Simulation summary

We ran GGA-PBE on a substitutional B impurity at the Si site (site 4 of 5) in 15R-SiC (substituted fraction x = 1/20) and found that its substitution energy E$_{sub}$ is 2.40 eV.
We ran AM05+U on cubic SrTiO$_3$ and found that its bulk modulus K is 177 GPa. In experiments on it, the bulk modulus is 174 GPa (cubic perovskite, adiabatic).